Calculated properties

* amorphous indium gallium zinc oxide with an atomic ratio of In:Ga:Zn = 3:2:1, O atom (bonded to 1 In and 2 Ga; to 2 In and 2 Ga without the defect; 2.85 Å from the defect) at an O vacancy (charge +2; the missing O was bonded to 1 In, 1 Ga and 2 Zn; nearest metals Ga at 2.3 Å, Zn at 2.3 Å, Zn at 2.5 Å, In at 2.6 Å and Zn at 3.1 Å): r²SCAN (remark: such values missed their lab check; a learned potential made the glass; the sign means little, as η is near 1) C_Q (e²qQ/h) of ¹⁷O 4.46 MHz, quadrupolar asymmetry parameter ηQ 0.92
* amorphous InGaO_x (In/Ga = 3/1), O atom (bonded to 3 In at 2.11 to 2.17 Å), pristine, quenched model 6: HSE06 on r2SCAN geometries (remark: such values missed their lab check; a learned potential made the glass) C_Q (e²qQ/h) of ¹⁷O 4.72 MHz
* InGaZnO4 (amorphous), O atom (bonded to 2 In and 1 Ga; 3.43 Å from the defect) at interstitial H (charge +1; as a hydroxyl; nearest metals Ga at 2.5 Å, Ga at 2.5 Å, In at 2.8 Å, In at 2.8 Å and Ga at 3.2 Å): LAK on r2SCAN geometries (remark: such values missed their lab check; a learned potential made the glass; includes a lasting rearrangement of the glass) C_Q (e²qQ/h) of ¹⁷O 4.62 MHz
* amorphous Ga-Zn oxide (Ga:Zn = 5:1), O atom (bonded to 2 Ga and 1 Zn; 3.04 Å from the defect) at an O vacancy with one H 2.9 Å away (charge -1; as H on metal; the missing O was bonded to 3 Ga; the metals nearest to the vacant site are Ga at 1.6 Å, Ga at 1.6 Å, Ga at 2.1 Å, Ga at 3.4 Å and Ga at 3.4 Å): r²SCAN (remark: such values missed their lab check; a learned potential made the glass; metals trap two of the electrons) C_Q (e²qQ/h) of ¹⁷O 4.32 MHz, quadrupolar asymmetry parameter ηQ 0.70